PET-MAD-S 1.6 (machine-learned potential) gives monoclinic Pb<sub>3</sub>C<sub>2</sub>Ge (space group #8) a volume of 22.6 Å³/atom.

DFT (PBEsol) gives tetragonal Ta<sub>2</sub>Nb<sub>4</sub>Mo<sub>5</sub>W (space group #139) a longitudinal speed of sound in a polycrystal of 5.500 km/s, a transverse speed of sound in a polycrystal of 2.727 km/s and an elastic Debye temperature of 359.2 K.